optB86b-vdW on r2SCAN geometries predicts that Zn diffusion via vacancies in vanadium nitride (P6̄m2) (substitutional on the N site, paired with V_N) (remark: not checked against measurements; a structure wasn't relaxed in its final electronic state) has a solute–vacancy binding energy (positive = attractive) of 0.41 eV.
LAK on r2SCAN geometries predicts that an O atom (bonded to 3 In and 1 Ga at 1.86 to 2.60 Å) in non-crystalline In–Ga–Zn oxide with [In]:[Ga]:[Zn] = 3:2:1 (non-defective cell, melt-quench realization 8) (remark: such values missed their lab check; a learned potential made the glass) has a ¹⁷O quadrupole coupling C_Q (eQV_zz/h) of -3.50 MHz.
r2SCAN predicts that an O atom (bonded to 1 In and 2 Ga; 3.10 Å from the defect) (the higher in shift of 2 such) at an O vacancy (charge 0; the missing O was bonded to 2 In and 1 Ga; nearest metals Ga at 1.4 Å, In at 2.1 Å, In at 2.5 Å, Ga at 2.9 Å and Ga at 3.3 Å) in amorphous In-Ga oxide (In:Ga = 1:2) (remark: not checked against measurements; a learned potential made the glass; with the core hole its sign may differ) has an O 1s binding energy shift in the initial-state approximation, relative to the O mean in the pristine film of -0.02 eV and an O 1s BE shift (initial state only, same atom, defective minus pristine) of 0.16 eV.
r2SCAN+rVV10 gives the etch step Cl(g) → Cl (on its neighbour Si), with none of the surface's bonds parted (the first reaction of Cl• near the Si-Si back bond of (*O)(*Si)(*SiCl)SiCl; O inserted in one of its back bonds) on dimer-reconstructed Si(100)-(2×1) surface with each dimer atom capped by one Cl (1.18 nm² slab cell) (remark: a structure isn't fully relaxed; its electronic state is in doubt; without the halogen atom's spin-orbit coupling) a ZPE correction to the reaction energy (separated reactants → product) of 0.01 eV.